DFT results

| Formula | Symmetry | Theory | Elastic stiffness C11 [GPa] | Elastic stiffness C12 [GPa] | Elastic stiffness C44 [GPa] |
|---|---|---|---|---|---|
| cubic Zn₄AuMg | F4̄3m, No. 216 | DFT-r2SCAN | 115 | 89.6 | 42.8 |